We ran DFT (r2SCAN) on RhPt₂Bi₄ [#12] and found that its imaginary dielectric function ε2 (interband only) at 0.5 eV is 73, its imaginary dielectric function ε2 (interband only) at 0.75 eV is 60, its imaginary dielectric function ε2 (interband only) at 1 eV is 64, its imaginary dielectric function ε2 (interband only) at 1.25 eV is 40, its imaginary dielectric function ε2 (interband only) at 1.5 eV is 29 and its imaginary dielectric function ε2 (interband only) at 2 eV is 20. We ran DFT (r2SCAN) on Ca₈CuGa₂ [#12] and found that its Cu-site Vzz is 1.69 ×10²¹ V/m², its Cu quadrupolar asymmetry parameter ηQ is 0.62, its size of the Cu NMR quadrupolar coupling CQ is 8.97 MHz, its highest-frequency Cu NQR line is 4.76 MHz, its Ga-site Vzz is -4.95 ×10²¹ V/m² and its Ga quadrupolar asymmetry parameter ηQ is 0.55.